Simulation summary

- Rb2AsCl3F2 in P-1: r2SCAN+rVV10 ΔE(VB1–VB2) 0.19 eV